First-principles data

- boron antimonide [P63/mmc, #194]: r2SCAN+rVV10 average volume per atom 23.4 Å3/atom
- zirconium titanium oxide (ZrTi3O8) [P2/m, #10]: PBE average volume per atom 11.3 Å3/atom